Computed values

When the band of the symmetric C-H stretch of CH3 bonded to Si (3 modes per cell) at the reacting site after the step O-H* + SiMe3Cl → O-SiMe3* + HCl on amorphous SiO2 slab bearing 4.1 OH per square nanometer of surface (A_cell = 1.5 nm²) is calculated with r²SCAN+rVV10 (remark: not checked against measurements; one small patch, and a learned potential made the glass; the product may have lower forms), the infrared intensity (per cell, field normal to the surface) is 1.0 km/mol. We ran rev-vdW-DF2 on the band of the Si-Cl stretch of Cl bonded to Si (mixed with the motion of the slab's own bonds; the lower in wavenumber of 2 such; 7 modes per cell) on (2×1)-reconstructed Si(100) surface with each dimer atom capped by a single Cl (A_cell = 1.2 nm²) (remark: not checked against measurements) and found that its infrared intensity (per cell, field normal to the surface) is 0.0 km/mol.